aqueous [Sn(C2H6O7P2)(OH)(H2O)]⁻, distorted seesaw, singlet, ligand bound by 2 phosphoryl O, protonated at alcohol O and phosphoryl O ×2; ligand, in any protonation state: 1-hydroxyethane-1,1-diphosphonate by ωB97M-V/SMD//B3LYP-D4 with no outer waters → lowest Sn–O(P) Wiberg bond order 0.38, WBI_max(Sn–O_P), ligand phosphoryl O 0.43, Sn–OH Wiberg bond index 0.51, Wiberg bond index (WBI) of the Sn–water bond 0.15